First-principles data

| compound | system | theory | minimum La–water Wiberg bond order | largest Wiberg index between lanthanum and any aqua ligand |
|---|---|---|---|---|
| [La(H2O)9]³⁺ in aqueous solution | tricapped trigonal prismatic, singlet | ωB97M-V/SMD//B3LYP-D4 with no outer waters | 0.24 | 0.26 |